Calculated properties

Q: What does HSE06 at r²SCAN's lattice give for the (Si_Ga–v_As) defect complex in CuAu-I ordered In₀.₅Ga₀.₅As [P4̄m2, #115] (layer-by-layer In/Ga ordering on (001) in place of the nearly random real alloy, charge q = 0, Cs-symmetric)?
A: The mean bond length d_Si–As from the defect Si to its 3 nearest As atoms (64-atom host supercell, 1×1×1 k-mesh) is 2.468 Å.

Q: What does r²SCAN give for Ca-substituted m-phase Hf₀.₇₅Zr₀.₂₅O₂ (P21/c) with a Ca cation fraction of 3.12% and a compensating O-vacancy fraction of 1.56% (no applied stress, one SQS realization with cell contents Hf₂₃Zr₈CaO₆₃) (remark: not checked against measurements)?
A: The computed Eg (counting any defect levels) is 4.2 eV.

Task: estimate the r²SCAN+rVV10 on r²SCAN geometries result for a single Ti interstitial in silicon-rich amorphous SiN:H with 13% H content (energetically preferred site of each cell, arithmetic mean over cells) (remark: not checked against measurements; the glass is a bond-switching model; the guest binds to a flaw of the glass in some cells; charge or spin leaves the guest in some cells; an electronic state is unsure; inside a band).
Answer: trap level Et − Ev (+4/+3) -1.15 eV

Task: estimate the RPBE result for a single Sn adatom at a close-packed step of V(110) (remark: the same calculation in r2SCAN+rVV10 missed its lab check on metal adatoms; the program warned about an electronic state).
Answer: step-foot adsorption energy, E_ads = E(slab+atom) − E(slab) − E(atom) -4.330 eV

Q: What does PBEsol on r²SCAN+rVV10 geometries give for a shorted capacitor of wurtzite Al0.75Y0.25N (0001) between Mo(110) electrodes (8 cation planes thick, ordered alloy with zigzag chains of the rarer cation, bcc Mo strained to fit the film, single domain) (remark: the same calculation in r2SCAN+rVV10 missed its lab check; the electrode is strained by up to 5.1%; an interface reacted; includes any change in the interface's bonding)?
A: The switching-induced shift of the electron injection barrier (P away from minus toward the electrode) is -0.68 eV.

Q: What does harmonic transition-state theory on rev-vdW-DF2 give for the reaction Ru(acac)2(CO)* → Ru(acac)2* + CO* on Al/Ru-terminated RuAl(110) (acac: acetylacetonate) (remark: this method missed its lab check on barriers; the barrier may be too low, as DFT didn't follow the whole path)?
A: The log10 of the forward rate constant in s⁻¹ at 200 °C is 4.1, the log10 of the forward rate constant in s⁻¹ at 300 °C is 5.7, the log10 of the forward rate constant in s⁻¹ at 400 °C is 6.9 and the log10 of the reverse rate coefficient in s⁻¹ per surface site at 300 °C, for unit coverages of the reacting species is 3.2.

Q: What does r²SCAN+rVV10 give for the band of the symmetric Si-O stretch of OH bonded to Si (one mode per cell) at the reacting site after the step O-H* + SiMe3Cl → O-SiMe3* + HCl on a-SiO₂ terminated by OH at an areal density of 4.1 nm⁻² (slab model with a cell area of 1.5 nm²) (remark: not checked against measurements; one small patch, and a learned potential made the glass; the product may have lower forms)?
A: The infrared intensity I⊥ (per cell, field perpendicular to the surface plane) is 29 km/mol.

Q: What does r²SCAN+rVV10 give for GaN(101̄0) with all top-layer Ga capped by one F and all top-layer N by one H, plus 2.0 adsorbed HF per nm² (in-plane supercell area: 0.99 nm2)?
A: The average Bader charge on added H atoms coordinated to 1 F is 0.76 e and the mean H-F bond distance for added H coordinated to 1 F is 0.946 Å.